DFT results

At the r2SCAN+rVV10 level, a Cu adatom on W(110) shows a distance to the nearest W atom (at the easiest hop's saddle) of 2.48 Å, a height above the clean surface's outermost atom (at the easiest hop's saddle) of 2.03 Å, a Bader charge (at the easiest hop's saddle) of -0.18 e and a magnitude of its Hirshfeld spin moment (at the easiest hop's saddle) of 0.00 μB.